Computed values

gaseous Ru(acac)2(CO)2⁺, doublet, cation of: bis(acetylacetonato)dicarbonylruthenium by ωB97X-D3(BJ) → smallest O-Ru-O angle 87 degrees, largest O-Ru-O angle 178 degrees